DFT results

Calculations on ordered CuInTe₀.₅S₁.₅ in C2, monoclinic with HSE yield a theoretical minimum direct band gap of 1.07 eV and a theoretical E_gap with SO coupling of 1.01 eV.
Calculations on ilmenite NbNaO₃ with r2SCAN+rVV10 yield a κph,a (300 K, r2SCAN BTE) of 6.75 W m⁻¹ K⁻¹, a b-axis κl at T = 300 K obtained by solving the BTE with the r²SCAN functional of 6.75 W m⁻¹ K⁻¹, a c-axis phonon thermal conductivity κph at T = 300 K (Boltzmann transport equation, r²SCAN meta-GGA) of 3.32 W m⁻¹ K⁻¹, a r2SCAN BTE mean free path Λ50 at 50% thermal conductivity accumulation at 300 K of 26.1 nm, a lattice contribution to the thermal conductivity at 300 K (directional average, single isotope per element, r2SCAN + BTE) of 5.61 W m⁻¹ K⁻¹ and a 4ph scattering rate Γ_4ph normalised by the total rate for heat-carrying modes at 300 K (BTE with r2SCAN force constants) of 6.9 %.